Computed values

When orthorhombic FeMn2Rh4Sn(001) surface (Pmmn, no. 59) is calculated with RPBE, the O adsorption energy (RPBE) is 0.55 eV.